First-principles data

Compound  Symmetry  Theory  Remark  E_f [eV per atom]  expt.
NbPt2Zn3  P4/mmm  DFT (r2SCAN)  -  -0.43  -
BaSrAsI  R3m  r2SCAN+SOC  -  -1.79  -
Pb2ZnSnSe4  P2/m  hybrid DFT (HSE06)  -  -0.48  -
MgTaCu2  P4/mmm  hybrid DFT (HSE06)  -  0.07  -
ZrCuSn  P63mc  hybrid DFT (HSE06)  doubtful: it includes the strain energy of another functional's geometry  -0.47  -
Pd2Al3Sn  Pn-3m  MS2  doubtful: it includes the strain energy of another functional's geometry  -0.55  -
Al5P2As2Sb  R3m  DFT (r2SCAN)  -  -0.56  -
SrSi2-type BaSi2  -  SCAN  doubtful: it includes the strain energy of another functional's geometry  -0.38  BaSi2 (Pnma): formation enthalpy -36.6 kcal/mol (298 K)
MgZr2Au3  P4/mmm  r2SCAN-L  -  -0.49  -
SrAu3  R-3m  hybrid DFT (HSE06)  doubtful: it includes the strain energy of another functional's geometry  -0.50  -
CrB-type YGe  Cmcm  r2SCAN+SOC  doubtful: it includes the strain energy of another functional's geometry  -0.99  -
AgZn2GaTe4  I-42m  DFT (PBEsol)  -  -0.31  -